Task: estimate the rev-vdW-DF2 result for monoclinic YScGa₄N₆ (Cm, no. 8) (-1.2% biaxial strain in the (001) plane) (remark: doubtful).
Answer: hole mass (harmonic mean over directions) 1.401 m_e

Q: What does GGA-PBE give for Cu2SSe (P-6m2)?
A: The energy of formation is 0.0 eV/atom.

Q: What does GGA-PBE give for tetragonal Ga₅P₄As (I4̄m2, no. 119)?
A: The volume is 21 Å³/atom.

Task: estimate the GGA-PBEsol result for cubic Co (Fm3̄m, no. 225).
Answer: elastic Debye temperature 540.2 K
In experiments on it, the Debye temperature is 410 K (cubic).